* SnGe3O8 [P2, monoclinic]: optB88-vdW electron band mass 0.17 mₑ
* Ca2TiGeN4 [I-4, tetragonal], -1% biaxial strain in the (001) plane: DFT (PBEsol) electron band mass 0.99 mₑ
* tantalum niobium vanadium oxide (TaNb2VO10) [Pm, monoclinic]: DFT (PBE) electron band mass 1.75 mₑ
* B2PN [P-4m2, tetragonal]: RPBE electron band mass 0.31 mₑ